Simulation summary

intermetallic Mg6Ag5In (space group Immm, #71) was studied in DFT-r2SCAN, where its width of hyperbolic range equals 0.00 eV and its mean interband ε2 from 800 to 2500 nm equals 33.
the strontium iridium germanide SrIrGe2 (space group Cmcm, #63) was studied in DFT-r2SCAN, where its width of hyperbolic range equals 0.00 eV and its mean interband ε2 from 800 to 2500 nm equals 23.
Within DFT-r2SCAN, intermetallic La3Au9Ga2 (space group Immm, #71) is found to have a width of hyperbolic range of 0.00 eV and a mean interband ε2 from 800 to 2500 nm of 50.
Within DFT-r2SCAN, Ti6ON5 (space group C2/m, #12) is found to have a width of hyperbolic range of 0.00 eV and a mean interband ε2 from 800 to 2500 nm of 46.
Within DFT-r2SCAN, intermetallic La8RuZn2 (space group C2/m, #12) is found to have a width of hyperbolic range of 0.00 eV and a mean interband ε2 from 800 to 2500 nm of 54.
Within DFT-r2SCAN, CaPd4Si2 (space group P42/mnm) is found to have a width of hyperbolic range of 0.00 eV and a mean interband ε2 from 800 to 2500 nm of 36.
Within DFT-r2SCAN, intermetallic Zr2RhGa (space group P21/m, #11) is found to have a width of hyperbolic range of 0.00 eV and a mean interband ε2 from 800 to 2500 nm of 38.
Within DFT-r2SCAN, RhPtZnIn (space group Pmmm) is found to have a width of hyperbolic range of 0.00 eV and a mean interband ε2 from 800 to 2500 nm of 34.
Within DFT-r2SCAN, intermetallic YMg2Zn (space group Cmcm, #63) is found to have a width of hyperbolic range of 0.00 eV and a mean interband ε2 from 800 to 2500 nm of 51.
Within DFT-r2SCAN, intermetallic ErOs2 (space group P63/mmc, #194) is found to have a width of hyperbolic range of 0.00 eV and a mean interband ε2 from 800 to 2500 nm of 49.
Within DFT-r2SCAN, intermetallic MgNiAl3 (space group P21/m, #11) is found to have a width of hyperbolic range of 0.00 eV and a mean interband ε2 from 800 to 2500 nm of 45.
Within DFT-r2SCAN, Sc2IrPt (space group P4/mmm) is found to have a width of hyperbolic range of 0.00 eV and a mean interband ε2 from 800 to 2500 nm of 30.
Y3Au4Al2 (space group C2/m) was studied in DFT-r2SCAN, where its width of hyperbolic range equals 0.00 eV and its mean interband ε2 from 800 to 2500 nm equals 37.
the lanthanum rhodium gallium silicide La2Rh4GaSi3 (space group P-4m2, #115) was studied in DFT-r2SCAN, where its width of hyperbolic range equals 0.00 eV and its mean interband ε2 from 800 to 2500 nm equals 40.
intermetallic ScHfAl (space group I4mm, #107) was studied in DFT-r2SCAN, where its width of hyperbolic range equals 0.00 eV and its mean interband ε2 from 800 to 2500 nm equals 35.
intermetallic SrCa5Mg3 (space group P63/mcm, #193) was studied in DFT-r2SCAN, where its width of hyperbolic range equals 0.00 eV and its mean interband ε2 from 800 to 2500 nm equals 28.